Calculated properties

Crystal	Space group	Case	Method	Result
Sc₁₄HfTi	Amm2	-	r2SCAN	average Hf Bader charge -3.15 e; average Ti Bader charge -1.69 e
La₃Au₃Al	C2/m	-	r2SCAN	mean atoms-in-molecules (AIM) basin volume for La 24.1 Å3; mean atoms-in-molecules (AIM) basin volume for Au 32.4 Å3; mean atoms-in-molecules (AIM) basin volume for Al 13.0 Å3
Cs5Np2F12	P-1	-	r²SCAN+U	mean atoms-in-molecules (AIM) basin volume for Cs 35.1 Å3; mean atoms-in-molecules (AIM) basin volume for Np 16.6 Å3; mean atoms-in-molecules (AIM) basin volume for F 16.0 Å3
C₁₄H₆Br₄F₄I₂N₆	P1̄	-	r²SCAN+rVV10	electric field gradient V_zz at I 129 ×10²¹ V/m²; iodine electric field gradient (EFG) asymmetry parameter 0.10; absolute value of eQV_zz/h at the iodine nucleus 2149 MHz; highest-frequency I NQR line 644 MHz
Na2(OH)I	P21/m	-	r2SCAN	atomic volume 19.3 A^3/atom
Rb₃Bi₂Br₃Cl₆	P321	-	r²SCAN+rVV10	formation energy -1.58 eV/atom
MnFeSb	Pnma	-	r2SCAN	magnitude of the Fe spin magnetic moment with spin-orbit coupling 2.56 μ_B; total spin magnetic moment with spin-orbit coupling 4.01 μB per formula unit
Cs₄CmO₄	C2/m	-	r²SCAN+rVV10	energy above the convex hull 0.0 meV per atom; crystal binding energy relative to isolated atoms 3.98 eV/atom; ρ_calc 6.52 g cm⁻³; net magnetic moment 0.00 μB per formula unit; spin-orbit-corrected formation energy per atom -1.933 eV/atom
Ta₄Nb₃Fe	P4/mmm	-	r2SCAN	absorption cross section per particle volume (C_abs/V) for a small sphere immersed in water, 400 to 700 nm 15 μm²/μm³; absorption cross section per particle volume (C_abs/V) for a small sphere immersed in water, 700 to 1350 nm 4.0 μm²/μm³
RhBi₄	P4/nbm	-	r²SCAN+rVV10	C11 131 GPa; C12 50.6 GPa; C13 51.2 GPa; C33 74.1 GPa; C44 6.4 GPa; C66 34.1 GPa
Ra₂BrCl₃	P4̄m2	-	HSE06	calculated minimum direct band gap 6.10 eV; calculated electronic band gap E_g with SOC included 5.87 eV; calculated minimum vertical band gap in the presence of SOC 5.95 eV
K₂Pb₃(CO₃)₃F₂	P6₃/mmc	-	r²SCAN+rVV10	CBM effective mass 0.60 m₀
La₂IrAgIn	P2₁/m	-	r2SCAN	Fermi-level DOS including spin-orbit effects 0.65 per eV per atom
Co2ZnGa2	P4/mbm	-	r2SCAN	product of resistivity and electron mean free path along the least favourable axis 27.7 ×10⁻¹⁶ Ω m²; current spin polarization 79 %
Ba2NiSi3	Fmmm	-	r2SCAN	ω_p 2.69 eV; root-mean-square Fermi velocity 3.11 ×10⁵ m/s; resistivity–mean free path product (ρλ) 25.3 ×10⁻¹⁶ Ω m²; lowest Drude plasma frequency 1.35 eV; maximum Drude plasma frequency 3.19 eV; product of resistivity and electron mean free path along the most favourable axis 18.1 ×10⁻¹⁶ Ω m²
GaC₅NH₅I₃	P1̄	-	r²SCAN+rVV10	d_NN(H–C) 1.08 Å; d_NN(N–C) 1.34 Å; d_NN(N–Ga) 2.00 Å; d_NN(Ga–I) 2.52 Å
Eu₄Bi₂O	I4/mmm	Mössbauer signal from 151Eu nuclei	r²SCAN+rVV10	average isomer shift relative to EuF₃ -9.9 mm/s
CuIn₄SnS₈	R3m	-	r2SCAN	atomic volume 22.4 A^3/atom
CaLaPd₂Pt₆B₂	P6/mmm	-	r2SCAN	ε_2^inter(3 eV) 13; ε_2^inter(5 eV) 6.3
La6ScGe2S14	P3	-	r2SCAN	electric field gradient V_zz at Sc 0.97 ×10²¹ V/m²; scandium electric field gradient (EFG) asymmetry parameter 0.00; absolute value of eQV_zz/h at the scandium nucleus 5.17 MHz; highest-frequency Sc NQR line 1.11 MHz
Zr₂Pd₄Zn₃	C2/m	-	r2SCAN	Zr-4d N(E_F) per eV per Zr atom 0.74; Pd-4d N(E_F) per eV per Pd atom 0.15; Zn-3d N(E_F) per eV per Zn atom 0.008
triclinic zinc molybdenum oxide	-	-	r²SCAN+SOC	valence-band spin-splitting energy 0.00 meV; spin-splitting parameter α of the valence band 0.00 eV Å; spin-orbit-induced spin splitting in the conduction band 0.00 meV; linear spin-splitting coefficient of the conduction band 0.00 eV Å
Cu₃Pd₄O₁₂	Im3̄	-	r2SCAN	ε_2^inter(0.5 eV) 27; ε_2^inter(0.75 eV) 9.9; ε_2^inter(1 eV) 6.5; ε_2^inter(1.25 eV) 6.6; ε_2^inter(1.5 eV) 6.7; ε_2^inter(2 eV) 12
AuRh2S4	Fd-3m	-	r2SCAN	atomic volume 18.0 A^3/atom
C9H14AgN5S3	P63/m	-	r²SCAN+rVV10	compression modulus 25 GPa
FeRh6Zn5	Immm	-	r2SCAN	Fe-3d N(E_F) per eV per Fe atom 0.29; Rh-4d N(E_F) per eV per Rh atom 0.60; Zn-3d N(E_F) per eV per Zn atom 0.018
Sc₄HfGa₅	P4/mmm	-	r2SCAN	electric field gradient V_zz at Hf 11.3 ×10²¹ V/m²; hafnium electric field gradient (EFG) asymmetry parameter 0.00; absolute value of eQV_zz/h at the hafnium nucleus 919 MHz; highest-frequency Hf NQR line 197 MHz
iron monouranate	Pca2₁	-	r²SCAN+U	average spin moment m_s per Fe site including the moments it induces 4 μ_B
C24H18CuN2O8	P-1	-	r²SCAN+rVV10	magnetisation μ_0M 0.022 T
magnesium monosulfide	Pmmn	-	r2SCAN	mean atoms-in-molecules (AIM) basin volume for Mg 6.4 Å3; mean atoms-in-molecules (AIM) basin volume for S 41.9 Å3
CsRbTiBr₆	P312	-	HSE06	calculated energy band gap 2.89 eV
LaZr	Pbcm	-	r2SCAN	electric field gradient V_zz at La -5.46 ×10²¹ V/m²; lanthanum electric field gradient (EFG) asymmetry parameter 0.17; absolute value of eQV_zz/h at the lanthanum nucleus 27.2 MHz; highest-frequency La NQR line 5.81 MHz; electric field gradient V_zz at Zr 6.10 ×10²¹ V/m²; zirconium electric field gradient (EFG) asymmetry parameter 0.19